Calculated properties

At the PET-MAD-S 1.6 (machine-learned potential) level, SrCuSn [P6₃/mmc] shows an energy of formation of -0.45 eV per atom.
According to BEEF-vdW, CuPd₂Sn [Fm3̄m] has an energy of formation of -0.39 eV per atom.
At the HSE06 level, HfAgSi [P6̄m2] (remark: doubtful: it includes the strain energy of another functional's geometry) shows an energy of formation of -0.23 eV per atom.
According to SevenNet-0 (machine-learned potential), InZnAsO [R-3m] has an energy of formation of -0.68 eV per atom.
According to PET-OMat-S+D3(BJ) (machine-learned potential), Sb₄Se₃Te₃ [Cm] has an energy of formation of -0.22 eV per atom.
At the HSE06 level, In₂Ga₂AlP₅ [Imm2] shows an energy of formation of -0.48 eV per atom.
According to LDA, Ga4Al3P4As3 [R3m] (remark: doubtful: it includes the strain energy of another functional's geometry) has an energy of formation of -0.43 eV per atom.
According to PBEsol, BaLa [P6̄m2] has an energy of formation of 0.19 eV per atom.
According to MS-B86bl, YZnGa [P6₃mc] has an energy of formation of -0.65 eV per atom.
At the PET-OMat-S (machine-learned potential) level, Sc4YAlN6 [Amm2] shows an energy of formation of -1.70 eV per atom.
At the SCAN+rVV10 level, ReIn [P6/mmm] shows an energy of formation of 0.34 eV per atom.
At the HSE06 level, CsNaCdSnS4 [I-4] shows an energy of formation of -0.93 eV per atom.
According to r2SCAN, LaZrTaO₆ [P4₂nm] has an energy of formation of -3.46 eV per atom.
At the r2SCAN level, Mg₃GeN [Pm3̄m] shows an energy of formation of -0.55 eV per atom.
At the LDA level, CdSnZn₂Te₄ [I4̄] shows an energy of formation of -0.21 eV per atom.
At the LDA level, MgGeO3 [P21/m] (remark: doubtful: it includes the strain energy of another functional's geometry) shows an energy of formation of -2.38 eV per atom. In the lab, MgGeO3 (phase not stated) shows a formation enthalpy of -1208.3 kJ/mol (298 K).
According to LDA, Na₂AsF₅ [I4mm] has an energy of formation of -2.52 eV per atom.
According to AM05, Cu₂CrInO₄ [C2/m] (remark: not the ground state; doubtful: it includes the strain energy of another functional's geometry) has an energy of formation of -1.21 eV per atom.
At the PET-OMAD-S (machine-learned potential) level, CaMg₂H₆ [P4/mmm] shows an energy of formation of -0.34 eV per atom.
At the r2SCAN+D3(BJ) level, Y₄O₄I₃Br [Cm] shows an energy of formation of -3.19 eV per atom.
At the LDA+SOC level, AuIn₂AsTe₂ [I4̄m2] shows an energy of formation of -0.16 eV per atom.
According to PBEsol+D3(BJ), Ba₂MgS₂I₂ [I4/mmm] (remark: doubtful: it includes the strain energy of another functional's geometry) has an energy of formation of -2.09 eV per atom.
At the r2SCAN level, MoRuNi₂ [Pmm2] shows an energy of formation of 0.03 eV per atom.
At the HSE06 level, Lu₁₀PN [P2/m] shows an energy of formation of -0.50 eV per atom.
According to PET-OMAD-S (machine-learned potential), La₂CP₃ [Imm2] has an energy of formation of -0.66 eV per atom.
At the optB88-vdW level, NbTiFe [Imma] (remark: doubtful: it includes the strain energy of another functional's geometry) shows an energy of formation of -0.15 eV per atom.
At the r2SCAN level, HfTiGe2O8 [Cmmm] shows an energy of formation of -2.63 eV per atom.
At the PET-OMat-S (machine-learned potential) level, Ta₈Au [I4/mmm] shows an energy of formation of -0.05 eV per atom.
At the AM05 level, Sr₂ZnO₂I₂ [C2/m] shows an energy of formation of -2.21 eV per atom.
According to HSE06, CsRbS₂ [Imm2] has an energy of formation of -1.01 eV per atom.
According to PBEsol, Y₃Au₂Ga [P4/mmm] has an energy of formation of -0.79 eV per atom.
At the SG4 level, La₂Ag₃In [Cm] shows an energy of formation of -0.35 eV per atom.